Calculated properties

La6Ru2PdBr3 (C2/m)
functional: r2SCAN+rVV10
g(EF): 0.37 per eV per atom

La3Cu2Ga9 (Immm)
functional: DFT-r2SCAN
g(EF): 0.43 per eV per atom

V2Ru3In (P4/mmm, No. 123)
functional: DFT-r2SCAN
g(EF): 0.76 per eV per atom

Pd3CuSb8 (R-3, No. 148)
functional: DFT-r2SCAN
g(EF): 0.34 per eV per atom

TiTa5Fe6 (Immm, No. 71)
functional: DFT-r2SCAN
g(EF): 0.61 per eV per atom

Ni15Al4Sn (P4/mmm)
functional: DFT-r2SCAN
g(EF): 0.55 per eV per atom

La2MnAgC (P4/mmm, No. 123)
functional: DFT-r2SCAN
g(EF): 0.66 per eV per atom

Cr3Pt (Pm-3n, No. 223)
functional: DFT-r2SCAN
g(EF): 0.59 per eV per atom

Ti5Pd5Cu2 (C2/m, No. 12)
functional: DFT-r2SCAN
g(EF): 0.58 per eV per atom

HfCoPd2 (P4/mmm, No. 123)
functional: DFT-r2SCAN
g(EF): 0.32 per eV per atom

BaNiZn3 (Cmcm, No. 63)
functional: DFT-r2SCAN
g(EF): 0.39 per eV per atom

Y2Rh4ZnGe3 (P-4m2)
functional: DFT-r2SCAN
g(EF): 0.64 per eV per atom